Simulation summary

clean (111) surface of iridium, surface Ir atom (bonded to H and 9 Ir; 0.1 Å above the adsorbate-free surface's top heavy atom) beside the adsorbed product of the step OH* → O* + H* (earlier: OH is adsorbed alone), θ = 0.98 nm⁻² | PBEsol ΔSCF on r2SCAN+rVV10 geometries (remark: the product may have lower forms) | Ir 4f7/2 core-level binding energy relative to E_F (calibrated against one experimental peak) 60.47 eV | ΔBE(Ir 4f7/2) vs. the substrate peak -0.34 eV